Calculated properties

optB88-vdW//rev-vdW-DF2 predicts that the reaction CH2CH* → CH2C* + H* on Mo(111) (remark: the same calculation in rev-vdW-DF2 missed its lab check) has an activation energy (E_a) relative to the adsorbed reactant state of 0.42 eV. r2SCAN with HSE06 band edges + a polaron self-interaction correction predicts that Si on Hf's site in monoclinic HfO2 (P21/c) (remark: the carriers may be the host's own; a charge may not be stable; the host's gap may be too narrow; the carriers probably lie mostly on the host's atoms) has an E(+/2+) - E_VBM of 0.85 eV and an E_CBM - E(+/2+) of 4.83 eV. DFT-r2SCAN predicts that TaNiAs (Pnma) (r2SCAN structure, axes b < a < c) has a ballistic conductance per unit area across the (001) plane of 0.149 ×10¹⁵ S/m², a ballistic conductance per unit area across the (100) plane of 0.156 ×10¹⁵ S/m², a ballistic conductance per unit area across the (010) plane of 0.149 ×10¹⁵ S/m², a ballistic conductance per unit area across the (110) plane of 0.153 ×10¹⁵ S/m², a ballistic conductance per unit area across the (101) plane of 0.158 ×10¹⁵ S/m² and a ballistic conductance per unit area across the (011) plane of 0.149 ×10¹⁵ S/m². rev-vdW-DF2 predicts that NH₂NH* on NH-precovered Rh(111), 7.9 NH nm⁻² (supercell area of 1.01 nm²) has a net atoms-in-molecules (AIM) charge of the adsorbate of -0.21 e, a work function shift upon adsorption of -0.14 eV and an ω_max of the adsorbate (harmonic) of 3388 cm⁻¹. ωB97M-V//ωB97X-D3(BJ) gives the gas-phase dissociative ionization e⁻ + TiF3 → TiF2 + F⁺ + 2 e⁻ (remark: not checked against measurements) a minimum energy thermochemically required for the reaction at 0 K of 23.72 eV. r2SCAN-D4//ωB97X-D3(BJ) predicts that gaseous AsMe2 (name: dimethylarsenic) has an adiabatic ionization potential of 7.95 eV. transition-state theory on rev-vdW-DF2//r2SCAN+rVV10 gives the reaction O-H* + HfCl4 → O-HfCl3* + HCl at a full inhibitor layer of pyridine (bound by pyridine + H* → C5H6N*; 1.4 per nm²) on amorphous TiO₂ film surface with an areal OH density of 4.1/nm² (1.46 nm² surface unit cell, gas-phase pressure of 10 Pa) (remark: not checked against measurements; from a constrained structure, not a true saddle; includes a rearrangement of the surface; one patch of a glass that a learned potential made; the reference layer relaxed to a lower form; with estimated vibrations) a log₁₀ of the net reaction rate per surface site (s⁻¹) at 150 °C, side reactions ignored of 3.8, a log₁₀ of the net reaction rate per surface site (s⁻¹) at 250 °C, side reactions ignored of 4.1 and a log₁₀ of the net reaction rate per surface site (s⁻¹) at 350 °C, side reactions ignored of 4.0. harmonic transition-state theory on r2SCAN+rVV10//rev-vdW-DF2 predicts that CHCC(a) → CH(a) + C2(a), CoAl(110), Al/Co termination (remark: the same calculation in rev-vdW-DF2 missed its lab check on barriers; the energy of spin polarization is rev-vdW-DF2's; the barrier may be too low, as DFT didn't follow the whole path; the slab's lower magnetic state isn't used) has a decadic logarithm of the forward rate coefficient in s⁻¹ at 200 °C of 4.9, a decadic logarithm of the forward rate coefficient in s⁻¹ at 300 °C of 6.3 and a decadic logarithm of the forward rate coefficient in s⁻¹ at 400 °C of 7.2. transition-state theory with Eckart tunneling on ωB97M-V//ωB97X-D3(BJ) gives the gas-phase ligand exchange Pt(MeCp)(CH3)3 + AlCl3 → Pt(MeCp)(CH3)2Cl + Al(CH3)Cl2 (remark: not checked against measurements) a log₁₀ reaction probability per collision (100 °C, high-pressure limit) of -13.9, a log₁₀ reaction probability per collision (200 °C, high-pressure limit) of -12.4, a log₁₀ reaction probability per collision (300 °C, high-pressure limit) of -11.3 and a log₁₀ reaction probability per collision (400 °C, high-pressure limit) of -10.6. ωB97M-V//r2SCAN+rVV10 predicts that the reaction SiCl4 → SiCl3* + Cl* (opening one of the surface's Si-Si bonds) on Si(100)-(2×1), with one H on each dimer atom (1.18 nm² cell) (remark: not checked against measurements; other bonds change too) has an E(adsorbed products) − E(separated reactants) of -0.31 eV. RPBE//rev-vdW-DF2 predicts that Co(cyclo[C(CHCH3)CHCHCHCH]) adsorbed on Si-terminated CoSi2(111) (remark: the same calculation in rev-vdW-DF2 missed its lab check) has a formation energy w.r.t. Co(s) + CH₄(g) + H₂(g) of 7.48 eV. r2SCAN on r2SCAN+rVV10 geometries gives an F atom (bonded to Ti; one of 3 alike) of intact adsorbed TiF4 on amorphous Al2O3 with 7.2 OH per nm² (coverage 0.90 per nm²) (remark: one small patch, and a learned potential made the glass; the surface is metastable, as it has a lower form; partly dissociated, with a bond stretched by over 18%; a bond of the surface opens) a Q_Bader of F (ground state) of -0.64 e, a Bader charge on F in the core-hole state, including the charge of the hole of 0.03 e, an extra electrons in the adsorbate's Bader volumes with the core hole relative to the ground state (overestimate of charge transfer) of 0.19 and a CLS_max − CLS_min for F 1s over like atoms (initial state) of 0.30 eV. DFT-r2SCAN predicts that a regular O atom near the interface of amorphous Al2O3 on amorphous In3GaZn2O8 (5.2 Å into the amorphous Al2O3 from interface 1, total charge +1, reaction: O-H → H on another O, sought towards the channel's middle) (remark: one path at one site in one model; not checked against measurements) has a barrier for the forward reaction of 0.48 eV, an E_TS − E_FS of 0.67 eV and a ΔE_rxn of -0.20 eV. optB88-vdW//rev-vdW-DF2 predicts that SiH₂I_ad → SiH₂_ad + I_ad on IrSi (011) (Si-terminated, axes b < a < c) (remark: not checked against measurements) has a reaction energy relative to isolated adsorbed species, without coadsorbate interactions of -0.25 eV. PBE0-D3(BJ) predicts that the gas-phase reaction CdH2 → CdH + H has a bond dissociation enthalpy (BDE) at 298 K of 288.5 kJ/mol and a reaction entropy ΔS_r (298 K, 1 bar) of 118 J/(mol K). r2SCAN+rVV10 predicts that an SnS-type monolayer of GeSe (at +1% biaxial strain, in a form with the polar displacement turned along the zigzag axis, on the polar form's lattice) (remark: not checked against measurements) has a total energy with respect to the polar structure of 573.54 meV per 4-atom cell. r2SCAN on r2SCAN+rVV10 geometries gives 2H-MoTe₂:Ta (P63/mmc, [Ta] = 4.1×10²⁰ cm⁻³, 3.12% of Mo sites) (layered crystal in bulk form, neutral dopant superlattice, r2SCAN+rVV10 cell parameters of the undoped host, SOC excluded) (remark: not checked against measurements) an energy of the conduction valley at K relative to the band edge (undoped host) of 0.139 eV, a change on doping in the energy of the conduction valley at K relative to the band edge of 0.004 eV, a depth of the valence valley at K below the valence band edge (undoped host) of 0.071 eV and a change on doping in the depth of the valence valley at K below the valence band edge of -0.031 eV. HSE06 on r2SCAN geometries predicts that an In atom (neighbours O at 2.09, 2.11, 2.14, 2.14 and 2.29 Å; nearest metal Ga at 3.08 Å; 3.05 Å from the defect) at an O vacancy holding two H (charge +1; as H2; the missing O was bonded to 1 Ga and 2 Zn; nearest metals Ga at 1.8 Å, Zn at 2.6 Å, Zn at 2.8 Å, In at 3.1 Å and Ga at 3.7 Å) in a-InGaZnO₄ at a low density of 4.75 g/cm³ (remark: a learned potential made the glass; the structure isn't a minimum in HSE06; this form is never the stable one in HSE06) has a local s spin magnetization inside the PAW sphere of -0.001 electrons, a p component of the local spin magnetization in the PAW sphere of -0.001 electrons and a d contribution to the atomic spin moment inside the PAW sphere of 0.001 electrons. PBE0-D3(BJ) predicts that the gas-phase reaction TeH(SH) → Te + H2S (remark: not checked against measurements; spin-orbit coupling is treated only roughly) has a heat of reaction at 298 K (ΔH, negative if exothermic) of 118.0 kJ/mol and a reaction entropy ΔS_r (298 K, 1 bar) of 102 J/(mol K). transition-state theory on ωB97M-V//r2SCAN+rVV10 predicts that bis(tert-butylimido)bis(dimethylamido)molybdenum adsorbed on a full inhibitor layer of trimethoxy(propyl)silane (bound by Si(nPr)(OMe)3 + H* → SiC5H13O2* + CH4O; 2.8 per nm²) on amorphous SiO₂ film surface with an areal OH density of 4.1/nm² (surface cell area 1.45 nm²) (remark: not checked against measurements; one patch of a glass that a learned potential made; the slab has a lower form; with estimated vibrations) has a molecular desorption activation energy from the local Arrhenius slope at 250 °C of 0.85 eV, a 150 °C rate constant for desorption as the intact molecule, as log10(k/s⁻¹) of 9.6, a 250 °C rate constant for desorption as the intact molecule, as log10(k/s⁻¹) of 11.6 and a 350 °C rate constant for desorption as the intact molecule, as log10(k/s⁻¹) of 12.9. CCSD(T)//PBE0-D3(BJ) predicts that the gas-phase reaction BH2(OiPr) → BH(OiPr) + H (remark: not checked against measurements) has a bond dissociation enthalpy (BDE) at 298 K of 434.5 kJ/mol. transition-state theory on r2SCAN+rVV10 gives the reaction Si-N + NH3 → Si-NH2 + H-N of one molecule with one Si-N bond in Si-rich hydrogenated amorphous silicon nitride (a-SiN:H, 13 at.% H, Si₅₂N₅₆H₁₆ supercell) (at one 1.75 Å bond picked for a low transition state, with the attacked Si bonded to 3 N and 1 Si, and the leaving N to 1 H and 2 Si at angles of 109° and 123° to the bond) (remark: not checked against measurements; the glass is a bond-switching model; may be several orders of magnitude too high; the attacked bond doesn't fully break; no tunnelling or back reaction) a log10 of the rate constant in s⁻¹ from the pre-reaction complex at 25 °C of -5.3 and a reaction rate per bond at 25 °C in equilibrium with a gas reservoir at 1 bar (log10 of the value in s⁻¹) of -5.3. ωB97M(2)//PBE0-D3(BJ) predicts that the gas-phase reaction CH3NH2 → CH3 + NH2 has a ΔH_rxn at 298 K of 358.5 kJ/mol. DFT-HSE06 gives interstitial B in monoclinic As2Se3 (P21/c) (remark: a lower state may be missing; this method missed its lab check on levels) a ZPL (h⁺ capture at q = 0) of 1.09 eV, a Franck–Condon shift for hole capture at charge 0 of 0.52 eV, an average vibrational quantum for hole capture by a center of charge 0 of 12 meV, a S (Huang–Rhys, lower bound) for h⁺ capture at q = 0 of 42.4, a crossing-point barrier for nonradiative multiphonon hole capture by the center in charge state 0 of 0.15 eV and an emission maximum assuming radiative hole capture by a center of charge 0 of 0.56 eV.